First-principles data

crystal & symmetry & functional & result \\
\hline
Rb2PdPtO4 & Pm & r2SCAN & N(E) within ~0.4 eV of E$_F$ 0.696 states/eV per atom \\
Li$_2$TlCl$_3$ & P$\bar{4}$m2 & WC & C$_{44}$ 10.24 GPa; isotropic Poisson ratio (VRH) 0.343; polycrystalline P-wave velocity 3.131 km s⁻¹; transverse acoustic velocity v$_T$ in polycrystalline form 1.531 km s⁻¹; Debye temperature Θ$_D$ from the average sound velocity 179.8 K \\